| crystal | theory | shortest bond from adsorbate C to surface Rh [Å] | shortest bond from adsorbate N to surface Rh [Å] | shortest bond from adsorbate O to surface Rh [Å] | longest C-N bond length within the adsorbate [Å] | C-C bond length within the adsorbate [Å] | C-O bond length within the adsorbate [Å] |
|---|---|---|---|---|---|---|---|
| Rh(111) with adsorbed CH$_{3}$C(O)NCH$_{2}$ | rev-vdW-DF2 | 2.09 | 2.13 | 2.11 | 1.45 | 1.50 | 1.26 |